First-principles data

Compound	Symmetry	Case	Theory	Remark	Result
a-In-Ga-Zn-O (In:Ga:Zn = 1:3:6) containing an H_i defect	-	structure 6, 154 atoms per cell, EF = EC, μ = ½E(H2)	r2SCAN meta-GGA	a learned potential made the glass; not checked against measurements	formation energy of the energetically most favourable site, charge +1 -0.80 eV; formation energy at the most stable site in charge state -1 (hydride only at charge -1) 0.74 eV; formation energy of a hydroxyl with two nearby trapped electrons at the most stable site in charge state -1 0.22 eV
free pair of neutral lithium and niobium atoms	-	ΔE = E_pair − ΣE_atom, lowest electronic state identified	scalar-relativistic r2SCAN	not checked against measurements	interaction energy ΔE_int at 0.1 Å 8467.5 eV; interaction energy ΔE_int at 0.125 Å 5851.2 eV; interaction energy ΔE_int at 0.15 Å 4232.8 eV; interaction energy ΔE_int at 0.2 Å 2461.4 eV; interaction energy ΔE_int at 0.25 Å 1594.4 eV; interaction energy ΔE_int at 0.3 Å 1102.1 eV
AlCl(NH3) → AlCl + NH3 (gas phase)	-	-	ωB97M-V//ωB97X-D3(BJ)	not checked against measurements	BDE(0 K) 0.42 eV
amorphous In-Ga-O with In:Ga = 1:1	-	O vacancy (charge +1; the missing O was bonded to 1 In and 2 Ga; nearest metals Ga at 1.7 Å, Ga at 2.0 Å, In at 2.3 Å, In at 3.5 Å and In at 3.5 Å)	r2SCAN meta-GGA	not checked against measurements; a learned potential made the glass; this form is never the stable one in HSE06	In, Ga and H hyperfine-induced ESR width (SD of the full spectrum about its centre) 67.7 mT; square root of the second central moment of the full EPR spectrum due to In, Ga and H hyperfine interactions without the nucleus contributing most 36.6 mT; spin participation ratio (as a fraction of a cell of about 180 atoms) 0.045
interstitial H in amorphous In-Zn oxide (In:Zn = 1:5)	-	charge +1, as a hydroxyl whose O is bonded to Zn at 1.99 Å, Zn at 2.07 Å, In at 2.17 Å, with the next O 1.56 Å from H	r2SCAN meta-GGA	a learned potential made the glass; this method's wavenumbers just missed their lab check	harmonic wavenumber of the O–H stretching mode 2608 cm^-1; oxygen–hydrogen bond length 1.022 Å; Bader charge of H 0.63 e
amorphous In-Ga-Zn oxide (In:Ga:Zn = 3:2:1)	-	In atom (neighbours O at 2.05, 2.07, 2.23 and 2.52 Å; nearest metal Ga at 2.96 Å; 2.4 Å from the defect) with the most spin in its sphere at an O vacancy holding one H (charge 0; as H on metal; the missing O was bonded to 2 In, 1 Ga and 1 Zn; nearest metals Ga at 1.9 Å, In at 2.4 Å, Zn at 2.5 Å, In at 2.6 Å and In at 3.6 Å)	r2SCAN meta-GGA	a learned potential made the glass; it may ionize in a larger cell; this form is never the stable one in HSE06	s-projected atomic spin population (PAW sphere) 0.162 electrons; l = 1 projected spin population in the atom's PAW augmentation sphere 0.100 electrons; net spin of d character in the atom's projector augmented-wave sphere 0.001 electrons
4H-carborundum	-	substitutional germanium on the carbon site, 4H phase, 1×10^20 cm^-3 neutral defects on hexagonal C sites, average over crystal directions	HSE06 (partly with r2SCAN force constants) + T-matrix and Boltzmann transport	the same calculation in r2SCAN missed its lab check	lattice contribution to the thermal conductivity at 200 K 310 W/m-K; lattice contribution to the thermal conductivity at 400 K 141 W/m-K; lattice contribution to the thermal conductivity at 600 K 96.6 W/m-K
decomposition of surface-bound SiCl2 to surface-bound SiCl and Cl on Mo(110) with 14.3 coadsorbed Si atoms per nm²	-	simulation cell of 1.12 nm² in the surface plane	RPBE//rev-vdW-DF2	the surface itself rearranges; the layer rearranges into a higher form than its reference, and a lower one may exist	transition-state energy relative to the adsorbed reactant 0.45 eV
3-atom Au cluster adsorbed on Si(111) whose top Si atoms each carry one CH3	-	lowest-energy structure found, unreacted with the surface	DFT (PBEsol)	the same calculation in r2SCAN+rVV10 missed its lab check	formation energy per metal atom (reference: bulk metal) 2.06 eV; Eb/n relative to isolated gas-phase atoms (positive = bound) 1.68 eV
amorphous Ga-Zn oxide (Ga:Zn = 1:2)	-	O atom (bonded to 1 Ga and 3 Zn; 3.27 Å from the defect) at an O vacancy (charge 0; the missing O was bonded to 4 Zn; nearest metals Zn at 1.5 Å, Zn at 1.5 Å, Zn at 1.8 Å, Ga at 2.9 Å and Zn at 3.0 Å)	HSE06 on r2SCAN geometries	such values missed their lab check; a learned potential made the glass; the sign means little, as η is near 1	¹⁷O NMR quadrupolar coupling parameter C_Q 3.38 MHz
Si0.5Ge0.5(100)-(2×1), with one Cl on each dimer atom	-	reaction Cl* + SiH2Cl2 → H* + SiHCl3, 1.22 nm² cell	r2SCAN+rVV10	not checked against measurements; one random arrangement of the alloy	ΔE, separated reactants → adsorbed products -0.62 eV; overall reaction energy, separated reactants to separated products -0.32 eV; energy required to desorb the gaseous product 0.30 eV
CH3CO* + O* → CH2CO* + OH* on Ir(211)	-	-	harmonic transition-state theory on optB88-vdW//rev-vdW-DF2	the same calculation in rev-vdW-DF2 missed its lab check on barriers; the barrier may be too low, as DFT didn't follow the whole path	base-10 logarithm of the per-site forward rate constant in s⁻¹ at 200 °C and unit coverages -4.5; base-10 logarithm of the per-site forward rate constant in s⁻¹ at 300 °C and unit coverages -1.7; base-10 logarithm of the per-site forward rate constant in s⁻¹ at 400 °C and unit coverages 0.2; lg(k_rev/s⁻¹) at 300 °C, site-normalised, unit coverages 1.1
amorphous mixed oxide of indium, gallium and zinc in the atomic proportions 1:1:4	-	O atom (bonded to 4 Zn; 3.23 Å from the defect) at interstitial H (charge -1; as H on metal; nearest metals Zn at 1.7 Å, In at 2.0 Å, Zn at 2.4 Å, Zn at 3.1 Å and Ga at 3.3 Å)	HSE06 on r2SCAN geometries	such values missed their lab check; a learned potential made the glass; usually not the lowest form at this charge	¹⁷O NMR quadrupolar coupling parameter C_Q 2.07 MHz
cubic Al2Sc	Fd-3m	aluminum vacancy defect	r2SCAN + transition-state theory with r2SCAN vibrations	this method missed its lab check on diffusion in compounds	log10 of the defect diffusion coefficient in cm²/s at 300 °C -7.7
bare RuAl(110)	-	surface Ru atom (bonded to H, 6 Al and 4 Ru, and to C of the adsorbate; 0.1 Å above the adsorbate-free surface's top heavy atom; one of 2 alike) beside intact adsorbed MgCp2, coverage 1.00 per nm²	RPBE ΔSCF on r2SCAN+rVV10 geometries	its lab check passed, but had no case like this; partly dissociated, with a bond stretched by over 18%; at best metastable, as a reacted form is lower	EB(Ru 3d5/2) − EB(substrate Ru 3d5/2) 0.02 eV
polar o-phase (Pca21) HfO2 (010) film with 4 layers of metal ions and vacuum on both sides	-	unpassivated film, lattice optimized in the film plane, pre-relaxation areas, c is the polar axis	HSE06 on r2SCAN+rVV10 geometries	not checked against measurements; the k-mesh can miss a band edge	ionization energy averaged over both surfaces 8.24 eV; E_vac − E_CBM averaged over both faces 2.91 eV; computed band gap (counting any surface states) 5.33 eV
α-cristobalite SiO2(101) surface with a single-silanol density of 4.9 nm⁻²	-	reaction O-HfCl3* + H2O + H2O → O-HfCl2(OH)* + HCl + H2O (co-reactant's ligand exchange; following O-H* + HfCl4 → O-HfCl3* + HCl; the grafted Hf is bonded to one O and one OH of the surface), 1.63 nm² slab cell	r2SCAN+rVV10	-	length of the newly formed Hf-O bond in the product 1.98 Å
anatase TiO2	I41/amd	Cl migration by the interstitial mechanism, path: the lowest for long-range travel within one plane, charge +1	DFT (PBEsol)	a rival form or path lies close; not checked against measurements	lowest principal component of the activation elastic dipole tensor, transition state minus the orientation average of the ground state (positive if the crystal expands) -7.0 eV; intermediate principal component of the activation elastic dipole, saddle point minus orientation-averaged ground state (positive if it expands the crystal) 6.3 eV; maximum eigenvalue of the elastic dipole difference P_saddle − ⟨Pgs⟩, with ⟨ ⟩ the average over orientations (positive = expansive) 15.1 eV
hydrogenated amorphous silicon nitride (SiN:H) with 20% H (modelled as Si44N62H26)	-	reaction Si-H + HF → Si-F + H2 of one molecule with one Si-H bond, at one 1.47 Å bond picked as typical, with the attacked Si bonded to H at 1.47, N at 1.72, N at 1.75 and N at 1.85 Å, and the leaving H to 1 Si	r2SCAN+rVV10	this method missed its lab check on reaction energies; the glass is a bond-switching model	free energy change of the reaction at 25 °C with the by-product evolved as gas and every gaseous species at 1 bar -1.45 eV; free energy change of the reaction at 400 °C with the by-product evolved as gas and every gaseous species at 1 bar -1.37 eV; free energy change of the reaction at 900 °C with the by-product evolved as gas and every gaseous species at 1 bar -1.29 eV
gas-phase dissociation GePhCl3⁻ → GeCl3⁻ + Ph	-	-	ωB97M-V//ωB97X-D3(BJ)	not checked against measurements	ΔE_diss(0 K) 1.20 eV
adlayer of SiH3 on the Si-terminated (110) surface of Mo3Si	-	simulation cell of 1.35 nm² in the surface plane	optB88-vdW//rev-vdW-DF2	not checked against measurements; lies above a mixture of thinner and denser layers in rev-vdW-DF2	mean energy of formation per adsorbate from SiH4(g) and H2(g) at 7.4 per nm² -0.33 eV
vacant O site in low-density amorphous InGaZnO4 (mass density 5.53 g/cm³)	-	site average, EF at the conduction-band edge, referenced to ½O2	DD-PBE0	a learned potential made the glass; not checked against measurements; some of its traps are shallow in r2SCAN, and may ionise in a larger cell	formation energy of the defect in the 0 charge state 3.45 eV
clean GaN(0001) with N adatoms, strained by +1.5% in its plane	-	reaction 2 N (adatoms) → N2(g) (desorption of a group V dimer) at two adatoms in neighbouring hollows (bare N and bare N), not counting the cost of moving one adatom there from the 2×2 pattern, 1.08 nm² cell	r2SCAN+rVV10	not checked against measurements	net reaction energy to the desorbed, separated products 0.15 eV
cubic dysprosium sesquioxide	Ia-3	substitutional tantalum on the dysprosium site, at the 24d position, 6 × O at ⟨d⟩ = 2.28 Å	r2SCAN with HSE06 band edges	-	upper limit of the stable charge-state range 2 e; lower limit of the stable charge states -1 e